[HSE06 on r2SCAN geometries] glassy Ga2O3, Ga atom (neighbours O at 1.86, 1.86, 1.88 and 1.92 Å; nearest metal Ga at 2.81 Å; 2.28 Å from the defect) at an O vacancy (charge +1; the missing O was bonded to 3 Ga; nearest metals Ga at 1.9 Å, Ga at 2.3 Å, Ga at 2.9 Å, Ga at 3.2 Å and Ga at 3.5 Å) (remark: not checked against measurements; a learned potential made the glass; this method's Ga and In couplings were 30 to 70% too small in two measured radicals; the isotropic part lacks core polarization; this form is never the stable one in HSE06): a_iso for ⁶⁹Ga = 18.0 MHz, smallest-magnitude principal component of the ⁶⁹Ga HFC tensor = 13.8 MHz, intermediate-magnitude ⁶⁹Ga A-tensor principal component = 15.3 MHz, principal ⁶⁹Ga hyperfine coupling constant of largest magnitude = 24.8 MHz
[LAK on r2SCAN geometries] amorphous InGaZnO4 of low density (5.53 g/cm³), Ga atom (neighbours O at 1.82, 1.86 and 1.88 Å; nearest metal In at 2.97 Å; 3.99 Å from the defect) with the most spin in its sphere at an O vacancy (charge +1; the missing O was bonded to 1 Ga and 2 Zn; nearest metals Ga at 1.8 Å, Zn at 1.9 Å, Zn at 2.2 Å, Zn at 3.2 Å and Zn at 3.5 Å) (remark: not checked against measurements; a learned potential made the glass; the isotropic part lacks core polarization; this form is never the stable one in HSE06): a_iso for ⁶⁹Ga = 1692 MHz, smallest-magnitude principal component of the ⁶⁹Ga HFC tensor = 1626 MHz, intermediate-magnitude ⁶⁹Ga A-tensor principal component = 1630 MHz, principal ⁶⁹Ga hyperfine coupling constant of largest magnitude = 1820 MHz